Computed values

rev-vdW-DF2 gives NaSbI4 in C2/m a density of 4.64 g/cm³ and an energy above competing phases of 22 meV/atom. r²SCAN+U predicts that O2-lithium cobalt oxide has a density of 5.06 g/cm³ and an energy above competing phases of 22 meV/atom. When LiCoO2 (layered rhombohedral, R-3m) is measured, the density is 5.05 g/cm³. DFT (r2SCAN) gives C2 Ta2 Ti1 in R-3m a density of 11.65 g/cm³, an energy above competing phases of -24 meV/atom, a cohesive energy of 8.02 eV/atom and a states at Fermi level of 0.19 per eV per atom. DFT (r2SCAN) gives Cs1 In3 in I-4m2 a density of 5.53 g/cm³, an energy above competing phases of -32 meV/atom and a cohesive energy of 2.25 eV/atom. DFT (r2SCAN) predicts that cubic perovskite rubidium tantalate has a density of 7.94 g/cm³. DFT (r2SCAN) predicts that ordered PtHg0.5Cd0.5 in P4/mmm has a density of 16.90 g/cm³, an energy above competing phases of 42 meV/atom, a cohesive energy of 3.45 eV/atom and a states at Fermi level of 0.27 per eV per atom. DFT (r2SCAN) gives Er1 O6 Sc3 in Ia-3 a density of 5.30 g/cm³ and an energy above competing phases of 25 meV/atom. DFT (r2SCAN) gives Ba1 Ca1 Pd1 in Pnma a density of 4.24 g/cm³ and a cohesive energy of 3.21 eV/atom. r²SCAN+rVV10 predicts that Al6 Ga2 Sr1 in P4/mmm has a density of 3.85 g/cm³, a cohesive energy of 3.56 eV/atom and a states at Fermi level of 0.36 per eV per atom. DFT (r2SCAN) predicts that B2 iron monosilicide has a density of 6.87 g/cm³, an energy above competing phases of 6 meV/atom, a cohesive energy of 4.94 eV/atom and a states at Fermi level of 0.13 per eV per atom. Experiment gives FeSi (cubic, P213) a density of 6.21 g/cm³. r²SCAN+D4 gives hafnium trisulfide in P21/m a density of 5.52 g/cm³ and an energy above competing phases of -32 meV/atom. In experiments on it, the density is 5.7 g/cm³. DFT (r2SCAN) predicts that K2Cd(SeO3)2 in R-3m has a density of 4.16 g/cm³, an energy above competing phases of -28 meV/atom and a cohesive energy of 3.67 eV/atom. DFT (r2SCAN) gives Ga2 O7 Pb1 Sb2 in R32 a density of 5.69 g/cm³, an energy above competing phases of 48 meV/atom and a cohesive energy of 4.41 eV/atom. DFT (r2SCAN) predicts that O12 Te1 Tl6 in R-3 has a density of 9.91 g/cm³, an energy above competing phases of -26 meV/atom and a cohesive energy of 3.46 eV/atom. DFT (r2SCAN) predicts that Br3 H4 In2 N1 in P2 has a density of 4.11 g/cm³, an energy above competing phases of 22 meV/atom and a cohesive energy of 2.92 eV/atom. r²SCAN+rVV10 gives hexagonal HgO in P3121 a density of 11.21 g/cm³, an energy above competing phases of -411 meV/atom and a cohesive energy of 2.24 eV/atom. When HgO (P3121) is measured, the density is 11.14 g/cm³ (trigonal). When HgO (Pnma) is measured, the cohesive energy is 401.32 kJ/mol, or 2.0797 eV per atom (enthalpy of atomisation at 298 K). DFT (r2SCAN) predicts that As2 Hg1 O8 Zr1 in C2/m has a density of 4.98 g/cm³, an energy above competing phases of -2 meV/atom and a cohesive energy of 4.69 eV/atom. r²SCAN+rVV10 gives orthorhombic Sr2Ge in Pnma a density of 4.14 g/cm³, an energy above competing phases of -63 meV/atom and a cohesive energy of 3.31 eV/atom. r²SCAN+rVV10 predicts that As2 Pd2 Rb1 in C2/m has a density of 6.11 g/cm³, an energy above competing phases of -12 meV/atom, a cohesive energy of 3.68 eV/atom and a states at Fermi level of 0.28 per eV per atom. r²SCAN+rVV10 gives barium monogermanide in Cmcm a density of 5.38 g/cm³, a cohesive energy of 3.89 eV/atom and a states at Fermi level of 0.238 per eV per atom. r²SCAN+rVV10 gives Hg1 Mg1 O4 P1 in P-1 a density of 5.76 g/cm³, an energy above competing phases of 26 meV/atom and a cohesive energy of 4.77 eV/atom. DFT (r2SCAN) predicts that K2NiF4-type Rb2MgF4 in I4/mmm has a density of 3.98 g/cm³, an energy above competing phases of -9 meV/atom and a cohesive energy of 4.33 eV/atom. DFT (r2SCAN) gives Cd3 Na1 Sn1 in I4/mmm a density of 6.43 g/cm³, an energy above competing phases of 40 meV/atom, a cohesive energy of 1.60 eV/atom and a states at Fermi level of 0.32 per eV per atom. r²SCAN+rVV10 predicts that LuAl3C3 in P63/mmc has a density of 5.75 g/cm³, an energy above competing phases of -151 meV/atom and a cohesive energy of 6.05 eV/atom. DFT (r2SCAN) predicts that Cs2 S3 Ti1 in I4mm has a density of 3.35 g/cm³ and a cohesive energy of 3.92 eV/atom. DFT (r2SCAN) gives Mg2 N4 Si1 Th1 in I-42m a density of 6.19 g/cm³, an energy above competing phases of 112 meV/atom and a cohesive energy of 5.45 eV/atom. r²SCAN+rVV10 predicts that Bi3 Li1 Ni3 Zr2 in Imm2 has a density of 9.39 g/cm³ and a cohesive energy of 4.50 eV/atom. r²SCAN+rVV10 gives Be1 F4 Sn1 in Pbcn a density of 4.46 g/cm³, an energy above competing phases of 47 meV/atom and a cohesive energy of 4.75 eV/atom. DFT (PBEsol) predicts that H2 Pt4 Si1 in Cmmm has a density of 16.54 g/cm³ and a states at Fermi level of 0.28 per eV per atom. r²SCAN+rVV10 gives B1 K1 Na2 P2 in I4/mmm a density of 1.73 g/cm³, an energy above competing phases of 35 meV/atom and a cohesive energy of 3.23 eV/atom. DFT (r2SCAN) predicts that UV2O8 in Pmmn has a density of 5.48 g/cm³, an energy above competing phases of 68 meV/atom and a cohesive energy of 6.13 eV/atom. As measured, UV2O8 (orthorhombic, Pnma) has a density of 4.43 g/cm³ (experimental density). DFT (r2SCAN) predicts that Pd3 Sb1 in Cmcm (NSP calculation) has a density of 11.14 g/cm³ and a states at Fermi level of 0.524 per eV per atom.